{"compound": "cubic In₂O₃", "system": "Ni at the In position, In site of S₆ symmetry, q = -1, 2 unpaired electrons", "method": "r2SCAN", "minimum principal value of the onsite force-constant tensor Φii of the nickel atom [eV/Å²]": 7.6, "on-site force constant of Ni along the intermediate principal axis [eV/Å²]": 10.3, "on-site force constant of Ni along the stiffest direction [eV/Å²]": 10.3}